First-principles data

According to DD-RSH-CAM+SOC, SnSTe in No. 24 (-3% uniaxial strain along [100]) has a calculated Eg of 2.1 eV.
According to DFT-HSE06, InBi in P4/nmm (+1.6% biaxial strain in the (001) plane) has a calculated Eg of 0.0 eV.
According to HSE03, Ga6PAs5 in No. 156 has a calculated Eg of 1.3 eV.
At the CAM-B3LYP level, ordered Mg0.75Hg0.25O in No. 187 shows a calculated Eg of 4.1 eV.
According to M08-HX, KCN in No. 9 has a calculated Eg of 9.3 eV.
According to rVV10, GaBr2Cl in P1 has a calculated Eg of 2.3 eV.
At the HSE12s level, HfSSe in No. 156 (-3% biaxial strain in the (0001) plane) shows a calculated Eg of 0.9 eV.
According to evGW0@r2SCAN, CaMg3Te4 in P-43m has a calculated Eg of 3.9 eV.